Calculated properties

r2SCAN run on YAl3N4 (Pm-3m) (remark: doubtful: the cell and its end members may not have kept one structure) finished: energy of mixing ΔE_mix (reference states: YN and AlN, both in space group Fm-3m) = 514.4 meV/atom
HSE06 run on Mo3VSe8 (P-6m2) finished: density of states within about 0.4 eV of the Fermi energy = 0.041 states/eV per atom, spin polarisation near the Fermi level = 27.59 %, maximum local spin moment = 1.250 μB
r2SCAN+SOC run on InGaN2 (Pm), Zn-for-In substitution (ZnIn) (site 2 of 3), 1 of 6 replaced (remark: doubtful: it includes the strain energy of another functional's geometry) finished: substitutional energy = 1.21 eV
DD-r2SCANH run on MgC2 (P4_2/mnm), Be-for-Mg substitution (BeMg), doped with 6.25% beryllium (remark: doubtful: the cell's symmetry or starting geometry may have kept it from a lower structure) finished: theoretical maximum gap around the Fermi energy = 4.726 eV, theoretical energy gap between occupied and unoccupied states = 4.726 eV
rSCAN run on Mg2La (P6_3/mmc) finished: density of states within about 0.4 eV of the Fermi energy = 0.974 states/eV per atom
r2SCAN run on Mg5BeS3Te3 (Cm) finished: avg. distance from Mg to its 4 NNs = 2.625 Å
SCAN+rVV10 run on BaBi2F12 (P-1), neutral missing F atom (VF) (site 5 of 6), 30-atom simulation cell finished: net μ_spin per cell = 1 μB, maximum local spin moment = 0.224 μB
MGGAC run on Ba2LaTi2O7 (I4/mmm), neutral Ti vacancy, 24-atom cell finished: density of states within about 0.4 eV of the Fermi energy = 0.479 states/eV per atom
HSEsol run on RbAgHgSe2 (C2/m) finished: theoretical maximum gap around the Fermi energy = 0.727 eV, theoretical energy gap between occupied and unoccupied states = 0.727 eV
MACE-MPA-0 (machine-learned potential) run on Mn2Cl2BrI (Cm), neutral Br-on-I antisite defect (BrI), pure-element reservoirs, 24-atom supercell (remark: doubtful: it includes the strain energy of another functional's geometry) finished: ΔE_f = -0.80 eV
r2SCAN+D3(BJ) run on Zr3S2Te2Se2 (P1) finished: enthalpy of formation = -1.49 eV atom⁻¹
MACE-MPA-0 (machine-learned potential) run on La2NiPdZn (Cm) finished: mean atomic volume = 22.1 Å³ per atom
HSE06 run on GaSiO3 (P-31m) finished: mass per unit volume = 4.206 g cm⁻³, mean nearest-neighbour distance = 1.724 Å, lattice parameter a = 4.851 Å, c = 5.651 Å, avg. distance from Si to its 3 NNs = 1.661 Å
r2SCAN run on Mg2Lu Laves phase finished: density of states within about 0.4 eV of the Fermi energy = 0.823 states/eV per atom
r2SCAN run on Y2ScZn (P4mm), neutral missing Sc atom (VSc), 32-atom simulation cell finished: avg. 1NN radial relaxation around the defect (+ outward, − inward) = -0.419 Å, maximum host-atom displacement = 0.423 Å
PBEsol run on Rh2B (Pnma), (010) surface plane, film 7.5 angstroms in thickness finished: work function Φ = 5.11 eV